Computed values

When ZrTi2Nb6 (C2/m) is calculated with AM05, the density of states within about 0.2 eV of the Fermi level is 1.652 states/eV per atom. When a nitrogen-on-oxygen substitution (N(O)) (4-fold site) in La₂Nb₂O₅S₂ (I4/mmm, No. 139) (20% N substitution) is calculated with hybrid DFT (HSE06), the density of states within about 0.4 eV of the Fermi level is 0.167 states/eV per atom. We ran PET-OMat-S (machine-learned potential) on CeNiSi₄ (Cmcm, No. 63) and found that its elastic Debye temperature is 384.8 K. When the (11-20) surface of HfZrSbAs (P-6m2) (9.7 Å film) is calculated with DFT (r2SCAN), the work function is 3.99 eV. We ran PBEsol+D3(BJ) on a (001)-oriented rock salt KBr surface (Fm3̄m, No. 225) (16.4 Å thin film) and found that its ionization potential is 5.74 eV. In experiments on KBr (Fm-3m), the ionisation energy is 8.37 eV (photoelectric threshold). When a molybdenum-on-manganese substitution (Mo(Mn)) (next to 1 Fe, 1 Mn, 8 Ni and 2 Pt) in Mn₂Fe₃Pt₃Ni₈ (Pm, No. 6) (1 out of 4) is calculated with DFT (r2SCAN), the substitution energy is 1.17 eV. We ran PET-OMat-S (machine-learned potential) on a (100)-oriented YCo₂Ge₂ surface (I4/mmm, No. 139) (3.9 Å thin film) and found that its surface energy is 1.48 J/m². When the (100) surface of SrFeB (P4/nmm) (9.2 Å film) is calculated with hybrid DFT (HSE06) (remark: doubtful: it includes the strain energy of another functional's geometry), the surface energy is 1.20 J/m². We ran SOGGA11 on Na₂CaZn₂O₄ (C2/m, No. 12) and found that its computed widest gap near the Fermi level is 2.632 eV and its computed gap between filled and empty levels is 2.632 eV. When a (001)-oriented A15 Fe surface (11.6 Å thin film) is calculated with hybrid DFT (HSE06), the computed band gap is 0.00 eV. When bulk Fe (Im-3m) is measured, the band gap is 0 eV (a metal, no gap). When Pd₃NiGe₄ (Pm, No. 6) is calculated with PET-OMat-S (machine-learned potential), the volume is 15.9 Å³ per atom. When a phosphorus-on-boron substitution (P(B)) in Pd₂B (Pnnm, No. 58) (1 out of 8) is calculated with DFT (PBEsol), the substitution energy is -0.02 eV. When a (010)-oriented In₂Al₃P₃As₂ surface (Cm, No. 8) (8.1 Å thin film) is calculated with DFT (PBEsol), the computed smallest direct gap is 1.391 eV. When Co4Ga (I4/m) is calculated with PBEsol+SOC, the net moment is 1.03 μB per atom. When a (100)-oriented Al₅P₂As₃ surface (C2, No. 5) (13.3 Å thin film) is calculated with HISS+SOC, the ionization potential is 5.52 eV. We ran HISS on FePd2Ni5 (I4/mmm) (remark: doubtful: the cells may be in different spin or electronic states, so their differences needn't come from the stated change) and found that its density of states within about 0.4 eV of the Fermi level is 0.272 states/eV per atom, its spin polarisation near the Fermi level is -14.63 % and its largest spin moment on one atom is 3.320 μB. We ran mTASK on NbP (P2₁/m, No. 11) and found that its density of states within about 0.4 eV of the Fermi level is 0.446 states/eV per atom. We ran DFT (LDA) on a neutral oxygen interstitial defect (Oᵢ) in Ti₉ZnIn₂ (P4/mmm, No. 123) (24-atom supercell, referenced to the pure elements) (remark: doubtful: it includes the strain energy of another functional's geometry) and found that its defect formation energy is -6.43 eV. When a manganese-on-cobalt substitution (Mn(Co)) in Co₂Pd₉Au (P4/mmm, No. 123) (1 out of 8) is calculated with DFT (r2SCAN) (remark: doubtful: it includes the strain energy of another functional's geometry), the substitution energy is -1.65 eV. We ran DFT (PBEsol) on BeAg₂SiTeSe₃ (P1, No. 1) and found that its computed band gap is 1.11 eV. We ran MACE-MPA-0 (machine-learned potential) on the (110) surface of Co2Si (Pnma) (8.8 Å film) and found that its surface energy is 2.55 J/m². We ran hybrid DFT (HSE06) on a neutral P-on-Ga antisite (site 4 of 6) in InGa6P3As4 (R3m) (42-atom cell, from the pure elements) (remark: doubtful: it includes the strain energy of another functional's geometry) and found that its defect formation energy is 3.11 eV. We ran DFT (r2SCAN) on the (110) surface of PtPdTe4 (C2/m) (7.9 Å film) and found that its work function is 4.80 eV. When HfZrW4O16 (C2/m) is calculated with vdW-DF3-opt1, the computed band gap is 3.50 eV.